Calculated properties

Calculations on cubic ordered Ta3In0.5Ga0.5 (Pm-3, cubic) with r²SCAN yield a density of 14.72 g cm⁻³, an energy relative to the most stable decomposition products of 102 meV atom⁻¹, an atomisation energy per atom of 6.63 eV per atom and a N(EF) of 1.52 per eV per atom.

Calculations on orthorhombic Ni2Co2MnTh (Cmmm, orthorhombic) with r²SCAN yield a density of 9.96 g cm⁻³, an atomisation energy per atom of 4.83 eV per atom and a N(EF) of 0.67 per eV per atom.

With PBE, we obtain for orthorhombic NiLiB (Fddd, orthorhombic) a density of 4.38 g cm⁻³, an energy relative to the most stable decomposition products of 49 meV atom⁻¹, an atomisation energy per atom of 4.43 eV per atom and a N(EF) of 0.29 per eV per atom.

Calculations on rhombohedral KSiH3 (R3m, rhombohedral) with r²SCAN yield a density of 1.26 g cm⁻³, an energy relative to the most stable decomposition products of 70 meV atom⁻¹ and an atomisation energy per atom of 2.66 eV per atom.

Calculations on cubic LiRbS (P213, cubic) with r²SCAN yield a density of 2.75 g cm⁻³, an energy relative to the most stable decomposition products of 49 meV atom⁻¹ and an atomisation energy per atom of 3.10 eV per atom.

Calculations on C15 Co2Ta (Fd-3m, cubic) (spin-restricted) with PBE yield a density of 13.07 g cm⁻³, an atomisation energy per atom of 6.28 eV per atom and a N(EF) of 1.87 per eV per atom. When Co2Ta (α, MgZn2 type, P63/mmc) is measured, the density is 12.73 g/cm³ (X-ray density, X-ray diffraction).

Calculations on orthorhombic Zn6Ni2La3 (Immm, orthorhombic) with PBE yield a density of 6.87 g cm⁻³, an energy relative to the most stable decomposition products of 66 meV atom⁻¹, an atomisation energy per atom of 2.95 eV per atom and a N(EF) of 0.66 per eV per atom.

With r2SCAN+rVV10, we obtain for trigonal SnCs2F6 (P-3m1, trigonal) a density of 4.96 g cm⁻³, an energy relative to the most stable decomposition products of -80 meV atom⁻¹ and an atomisation energy per atom of 4.22 eV per atom.

With r2SCAN+rVV10, we obtain for hexagonal TlCl (P63/mmc, hexagonal) a density of 6.25 g cm⁻³, an energy relative to the most stable decomposition products of 49 meV atom⁻¹ and an atomisation energy per atom of 3.00 eV per atom. Measurements on TlCl (CsCl type (B2), Pm-3m) find a density of 7 g/cm³. Measurements on TlCl (Pm-3m) find a cohesive energy of 121.7 kcal/mol.

Calculations on NiTe2 (Pa-3) with r2SCAN+rVV10 yield a density of 8.11 g cm⁻³, an energy relative to the most stable decomposition products of 61 meV atom⁻¹, an atomisation energy per atom of 3.49 eV per atom and a N(EF) of 0.40 per eV per atom. In the lab, NiTe2 (hexagonal, P-3m1) shows a density of 7.575 g/cm³ (300 K).

With r²SCAN, we obtain for trigonal AlRbAsH (P3m1, trigonal) a density of 3.40 g cm⁻³, an energy relative to the most stable decomposition products of -38 meV atom⁻¹ and an atomisation energy per atom of 2.97 eV per atom.

Calculations on cubic Laves phase Be2Cu with PBE yield a density of 5.02 g cm⁻³, an energy relative to the most stable decomposition products of -33 meV atom⁻¹, an atomisation energy per atom of 3.80 eV per atom and a N(EF) of 0.15 per eV per atom.

Calculations on rhombohedral Be2OsB3 (R3m, rhombohedral) with r²SCAN yield a density of 8.81 g cm⁻³, an atomisation energy per atom of 5.60 eV per atom and a N(EF) of 0.22 per eV per atom.

Calculations on monoclinic TlCdN3O6 (Cm, monoclinic) with r²SCAN yield a density of 4.56 g cm⁻³, an energy relative to the most stable decomposition products of 136 meV atom⁻¹ and an atomisation energy per atom of 3.60 eV per atom.

Calculations on monoclinic Tl10Cd2Cs5 (C2/m, monoclinic) with PBEsol yield a density of 7.51 g cm⁻³ and a N(EF) of 0.21 per eV per atom.

With r²SCAN, we obtain for monoclinic TaLiSiO5 (C2/c, monoclinic) a density of 5.14 g cm⁻³, an energy relative to the most stable decomposition products of 6 meV atom⁻¹ and an atomisation energy per atom of 6.53 eV per atom.

Calculations on monoclinic CoMgSi2O6 (C2/c, monoclinic) with r2SCAN+U yield a density of 3.81 g cm⁻³ and an energy relative to the most stable decomposition products of 10 meV atom⁻¹.

With PBE, we obtain for monoclinic TiMnK2S4 (C2, monoclinic) a density of 2.27 g cm⁻³, an energy relative to the most stable decomposition products of 3 meV atom⁻¹ and an atomisation energy per atom of 4.09 eV per atom.

With r²SCAN, we obtain for tetragonal Mn2BaGe2 (I4/mmm, tetragonal) a density of 5.94 g cm⁻³, an energy relative to the most stable decomposition products of -61 meV atom⁻¹, an atomisation energy per atom of 3.74 eV per atom and a N(EF) of 0.18 per eV per atom.

With r2SCAN+rVV10, we obtain for monoclinic NaOH (P21/c, monoclinic) a density of 2.32 g cm⁻³, an energy relative to the most stable decomposition products of -141 meV atom⁻¹ and an atomisation energy per atom of 3.58 eV per atom. When NaOH (Cmcm) is measured, the density is 2.03 g/cm³ and the cohesive energy is 999.75 kJ/mol (enthalpy of atomisation at 298.15 K).

With r²SCAN, we obtain for tetragonal ReW2V5 (P4/mmm, tetragonal) a density of 12.03 g cm⁻³, an atomisation energy per atom of 6.04 eV per atom and a N(EF) of 0.94 per eV per atom.

Calculations on rhombohedral Rh3Cu5O8 (R-3m, rhombohedral) with r²SCAN yield a density of 6.83 g cm⁻³, an energy relative to the most stable decomposition products of 17 meV atom⁻¹, an atomisation energy per atom of 4.42 eV per atom and a N(EF) of 0.16 per eV per atom.

With r2SCAN+rVV10, we obtain for tetragonal ZnCsAs (P4/nmm, tetragonal) a density of 5.50 g cm⁻³, an atomisation energy per atom of 2.39 eV per atom and a N(EF) of 0.02 per eV per atom.

With r2SCAN+rVV10, we obtain for trigonal Sn3AgSbTe5 (P3m1, trigonal) a density of 6.44 g cm⁻³, an energy relative to the most stable decomposition products of 28 meV atom⁻¹ and an atomisation energy per atom of 3.08 eV per atom.

Calculations on rhombohedral PbRbF3 (R3c, rhombohedral) with r²SCAN yield a density of 5.66 g cm⁻³ and an atomisation energy per atom of 3.93 eV per atom.

Calculations on YMnPO (P4/nmm) with r2SCAN+rVV10 yield a density of 4.97 g cm⁻³, an energy relative to the most stable decomposition products of -44 meV atom⁻¹ and an atomisation energy per atom of 5.79 eV per atom.

Calculations on CrF4 (P21/c) with r2SCAN+U yield a density of 3.49 g cm⁻³. In the lab, CrF4 (amorphous) shows a density of 2.89 g/cm³.

Calculations on orthorhombic VCu2CsSe4 (Ama2, orthorhombic) with r²SCAN yield a density of 4.83 g cm⁻³, an energy relative to the most stable decomposition products of -24 meV atom⁻¹ and an atomisation energy per atom of 3.77 eV per atom.

With PBE, we obtain for hexagonal RhGdSi (P-6m2, hexagonal) a density of 8.04 g cm⁻³, an atomisation energy per atom of 5.57 eV per atom and a N(EF) of 0.82 per eV per atom.

Calculations on CrZn (Pm-3m) with PBE yield a density of 6.81 g cm⁻³, an energy relative to the most stable decomposition products of 222 meV atom⁻¹, an atomisation energy per atom of 2.39 eV per atom and a N(EF) of 0.80 per eV per atom.

With r2SCAN+U, we obtain for rhombohedral OsAlMn2O6 (R3, rhombohedral) a density of 6.63 g cm⁻³ and an energy relative to the most stable decomposition products of 15 meV atom⁻¹.

Calculations on L12 Co3Ta (Pm-3m, cubic) (spin-restricted) with r²SCAN yield a density of 12.73 g cm⁻³, an atomisation energy per atom of 5.59 eV per atom and a N(EF) of 0.624 per eV per atom. As measured, Co3Ta (α, Cu3Au type, Pm-3m) has a density of 12.25 g/cm³ (X-ray density, metastable phase, X-ray diffraction).